Calculated properties

| crystal | case | functional | shortest bond from adsorbate Sb to surface Cu [Å] |
|---|---|---|---|
| Sb(SiMe3)3 adsorbed on bare Cu(111) | coverage 0.67 per nm², intact | vdW-DF2 | 2.83 |